Calculated properties

Si vacancy containing 3 H atoms close to the interface between Si$_{2}$N$_{2}$O and the underlying Si(001), 3.5 Å into the Si from interface 1 by r2SCAN (remark: one site in one model; includes a wider rearrangement of the stack; an unsure charge correction; a broken-symmetry spin state; the same calculation in HSE06 missed its lab check) => transition level above valence band of Si (+1/0) 0.70 eV
O interstitial near the interfaces of a HfO$_{2}$/SiO$_{2}$/Si(110) gate stack, 0.7 Å into the amorphous SiO2 from interface 1, the upper (110) face of Si against SiO2, bonded to 2 Si at charge 0, bonded to 2 Si at charge -2 by HSE06 (remark: one site in one model; a metastable level; its rebonding leaves an atom further out short of a bond; its depth differs with its charge; this method missed its lab check) => transition level above valence band of Si (-1/-2) 1.09 eV, transition level below conduction band of Si (-1/-2) 0.04 eV, transition level above valence band of amorphous SiO2 (-1/-2) 4.65 eV, transition level below conduction band of amorphous SiO2 (-1/-2) 2.82 eV, transition level above valence band of amorphous HfO2 (-1/-2) 3.94 eV, transition level below conduction band of amorphous HfO2 (-1/-2) 1.61 eV
boron interstitial (B_i) in the vicinity of the Si(001)–SiO$_{2}$ interface (structural model 2), 0.6 Å into the Si from interface 1, bonded to 2 O + 1 Si at charge +1, bonded to 2 O + 1 Si at charge -1 by TASK (remark: one site in one model; includes a wider rearrangement of the stack; not converged with the cell's size; the same calculation in HSE06 missed its lab check) => transition level above valence band of Si (+1/0) 0.11 eV
interstitial N near the Si$_{4}$O$_{5}$N$_{2}$/Si(001) interface, 1.5 Å into the Si from interface 2, bonded to 3 Si at charge +1, bonded to 2 Si at charge -1 by HISS (remark: one site in one model; includes a wider rearrangement of the stack; its rebonding leaves an atom further out short of a bond; the defect moves or rebonds away from this site; the same calculation in HSE06 missed its lab check) => transition level above valence band of Si (+1/0) 0.80 eV
O vacancy near the interface of Hf$_{0.5}$Zr$_{0.5}$O$_{2}$/SiO$_{2}$ on Si(001), 1.1 Å into the amorphous Hf0.5Zr0.5O2 from interface 2, the first interface of SiO2 with Hf0.5Zr0.5O2, at a site bonded to 1 Hf + 2 Zr by r2SCAN (remark: one site in one model; a metastable level in HSE06; the same calculation in HSE06 missed its lab check) => transition level above valence band of Si (+1/0) 0.68 eV
interstitial H near the interface of Al2O3 on Si(001), 0.8 Å into the Si from interface 1, the upper (001) face of Si against Al2O3, bonded to 1 O at charge +1, bonded to 1 Si at charge -1 by HISS (remark: one site in one model; a metastable level in HSE06; its rebonding leaves an atom further out short of a bond; the same calculation in HSE06 missed its lab check) => transition level above valence band of Si (0/-1) 1.14 eV
H interstitial near the interfaces of a ZrO$_{2}$/SiO$_{2}$/Si(001) gate stack, 0.7 Å into the amorphous SiO2 from interface 2, the first interface of SiO2 with ZrO2, bonded to 1 O at charge +1, bonded to 1 Zr at charge -1 by HISS (remark: one site in one model; one charge is only metastable; the H stays a proton, with its electrons on the stack's own atoms; its depth differs with its charge; the same calculation in HSE06 missed its lab check) => transition level above valence band of Si (0/-1) -1.25 eV
B-for-Si substitution near the HfO$_{2}$/Si(001) interface, 3.1 Å into the Si from interface 1, the upper (001) face of Si against HfO2 by HISS (remark: one site in one model; the same calculation in HSE06 missed its lab check) => transition level above valence band of Si (0/-1) 0.16 eV
Si vacancy defect near the (111) Si/Si$_{3}$N$_{4}$ interface, 3.7 Å into the Si from interface 1, at a site bonded to 4 Si by TASK (remark: one site in one model; one charge is only metastable; the defect moves or rebonds away from this site; the same calculation in HSE06 missed its lab check) => transition level above valence band of Si (+2/+1) -0.41 eV, transition level above valence band of Si (+2/0) -0.78 eV, transition level above valence band of Si (+1/0) -1.16 eV, transition level above valence band of Si (-1/-2) 1.33 eV